First-principles data

crystal & symmetry & theory & polycrystalline shear modulus in the Voigt-Reuss-Hill approximation [GPa] & polycrystalline Young's modulus (Hill) [GPa] \\
\hline
Cs$_3$RbF$_4$ & No. 65 & PET-MAD-S 1.6 (machine-learned potential) & 12.61 & 32.43 \\